DFT results

With HSE, we obtain for N_O-H complex near the a-HfO₂/a-InGaZn₄O₇ interface (z = 0.5 Å into amorphous InGaZn₄O₇, with z = 0 at interface 1) (remark: one site in one model; its depth differs with its charge; the passivant doesn't stay bonded at the defect; a nearby site is lower; a lower state of another sort isn't counted; includes a wider rearrangement of the stack; not checked against measurements) a binding energy (positive if bound) relative to interstitial H 5.8 Å into the amorphous InGaZn₄O₇, Fermi level at the VBM of amorphous InGaZn₄O₇ of 2.61 eV and an Eb (positive if bound) vs. interstitial H 5.8 Å into amorphous InGaZn₄O₇, EF at mid-gap of amorphous InGaZn₄O₇ of 1.38 eV.